Simulation summary

*CH2CH → *CH2 + *CH on the Si-terminated (10-12) facet of TaSi2 was studied in optB88-vdW//rev-vdW-DF2 (remark: the same calculation in rev-vdW-DF2 missed its lab check), where its ETS − EIS, with the adsorbed reactant as initial state equals 0.72 eV.

wurtzite GaN with Sc on 8.33% of the cation sites (stress-free, one quasi-random Ga44Sc4N48 cell, single domain) was studied in r2SCAN (remark: not checked against measurements), where its elastic tensor component C11 equals 336 GPa, its elastic tensor component C12 equals 134 GPa, its elastic tensor component C13 equals 105 GPa, its elastic tensor component C33 equals 350 GPa and its elastic tensor component C44 equals 91 GPa.